DFT results

Formula & Symmetry & Case & Method & Result \\
\hline
HfZrTiNi & I4/mmm & - & r2SCAN meta-GGA & density of states within about 0.4 eV of the Fermi level 1.056 states/eV per atom; energy of mixing from Hf2TiNi and Zr2TiNi in the P4/mmm structure 2.314 meV/atom \\
Sn₄Pd & C2/m & - & HSE06 hybrid DFT & density of states within about 0.4 eV of the Fermi level 0.399 states/eV per atom \\
Ca2Pt3CuAs4 & P-4m2 & neutral Cu-on-As antisite (site 1 of 3), 30-atom cell & r²SCAN+SOC & density of states within about 0.4 eV of the Fermi level 0.388 states/eV per atom \\
AlGaHf & P4/nmm & tin substitutional on gallium, on 1 of 8 sublattice sites & BEEF-vdW & density of states within about 0.4 eV of the Fermi level 0.432 states/eV per atom \\
AlCuMg₂ & P4mm & calcium substitutional on magnesium (next to 1 Al, 4 Cu and 8 Mg), on 1 of 16 sublattice sites & HSE06 hybrid DFT & density of states within about 0.4 eV of the Fermi level 0.272 states/eV per atom \\
AgPd₁₂Mg₃ & P4/mmm & - & OFR2 & density of states within about 0.4 eV of the Fermi level 0.871 states/eV per atom \\
Sc2Co3Ge & P63/mmc & - & r2SCAN meta-GGA & density of states within about 0.4 eV of the Fermi level 1.047 states/eV per atom \\
TaSi7C8 & Cm & neutral Si vacancy (site 6 of 7), 32-atom cell & vdW-DF-cx & density of states within about 0.4 eV of the Fermi level 0.162 states/eV per atom \\
IrPt2Al3 & I4/mmm & - & r2SCAN meta-GGA & density of states within about 0.4 eV of the Fermi level 0.210 states/eV per atom \\
Pt₂Ti₂S₃Se₅ & Pm & phosphorus substitutional on sulfur (site 3 of 3), on 1 of 6 sublattice sites & r²SCAN+D3(BJ) & density of states within about 0.4 eV of the Fermi level 0.299 states/eV per atom \\
Mg2Ti4CN & P-3m1 & P substituting for C, 1 in 4 & vdW-DF-cx & density of states within about 0.4 eV of the Fermi level 0.706 states/eV per atom \\
BaMg6Ag2 & P4/mmm & In substituting for Mg (site 2 of 3), 2.08% In & vdW-DF-cx & density of states within about 0.4 eV of the Fermi level 0.498 states/eV per atom \\
AlIrFeNb & F-43m & neutral iridium on the niobium site, simulation box of 32 atoms & DFT (PBEsol) & density of states within about 0.4 eV of the Fermi level 0.555 states/eV per atom; spin polarisation near the Fermi level 44.02 %; net spin moment of the cell 7.847 μB; largest spin moment on one atom 1.656 μB \\
ordered Zr₀.₂Ti₀.₈Se₂ & P-3m1 & - & rMS-RPBEl & density of states within about 0.4 eV of the Fermi level 0.291 states/eV per atom \\
Rh₆YSi₄ & P-6m2 & - & HISS & density of states within about 0.4 eV of the Fermi level 0.264 states/eV per atom \\
Ba2CuO3 & Immm & N substituting for O (next to 2 Cu), 16.7% N & DFT-LDA & density of states within about 0.4 eV of the Fermi level 0.354 states/eV per atom \\